Na3MgC2O6Cl (Fd-3) (at 300 K) was studied in r²SCAN, where its frequency below which heat is carried in 100 nm grains (50%) equals 54 cm-1 and its frequency below which heat is carried in 100 nm grains (90%) equals 197 cm-1.
beta-GaSe (P63/mmc) (at 300 K) was studied in r2SCAN+rVV10, where its frequency below which heat is carried in 100 nm grains (50%) equals 66 cm-1 and its frequency below which heat is carried in 100 nm grains (90%) equals 110 cm-1.
Within r2SCAN+rVV10, Ta2FeS6 (Cm) (at 600 K) is found to have a frequency below which heat is carried in 100 nm grains (50%) of 63 cm-1 and a frequency below which heat is carried in 100 nm grains (90%) of 136 cm-1.
Within r²SCAN, Ag2SrP4O12 (P4/nbm) (at 600 K) is found to have a frequency below which heat is carried in 100 nm grains (50%) of 99 cm-1 and a frequency below which heat is carried in 100 nm grains (90%) of 774 cm-1.
Within r2SCAN+U, double perovskite WMnCa2O6 (at 600 K) is found to have a frequency below which heat is carried in 100 nm grains (50%) of 73 cm-1 and a frequency below which heat is carried in 100 nm grains (90%) of 271 cm-1.
Within r²SCAN, IrAlYO6 (P-31c) (at 600 K) is found to have a frequency below which heat is carried in 100 nm grains (50%) of 85 cm-1 and a frequency below which heat is carried in 100 nm grains (90%) of 209 cm-1.
GaCaLiN2 (P21/c) (at 600 K) was studied in r²SCAN, where its frequency below which heat is carried in 100 nm grains (50%) equals 90 cm-1 and its frequency below which heat is carried in 100 nm grains (90%) equals 232 cm-1.
Cr2MnO4 (Fd-3m) (at 300 K) was studied in r2SCAN+U, where its frequency below which heat is carried in 100 nm grains (50%) equals 125 cm-1 and its frequency below which heat is carried in 100 nm grains (90%) equals 294 cm-1.
Within r²SCAN, Ca2CuZn2P3 (P63/mmc) (at 300 K) is found to have a frequency below which heat is carried in 100 nm grains (50%) of 83 cm-1 and a frequency below which heat is carried in 100 nm grains (90%) of 149 cm-1.
HfGeTe4 (Cmc21) (at 300 K) was studied in r2SCAN+rVV10, where its frequency below which heat is carried in 100 nm grains (50%) equals 42 cm-1 and its frequency below which heat is carried in 100 nm grains (90%) equals 84 cm-1.
Cs2S3 (Cmc21) (at 300 K) was studied in r2SCAN+rVV10, where its frequency below which heat is carried in 100 nm grains (50%) equals 27 cm-1 and its frequency below which heat is carried in 100 nm grains (90%) equals 55 cm-1.
Within r²SCAN, Ni2GaSeS2 (P1) (at 600 K) is found to have a frequency below which heat is carried in 100 nm grains (50%) of 54 cm-1 and a frequency below which heat is carried in 100 nm grains (90%) of 131 cm-1.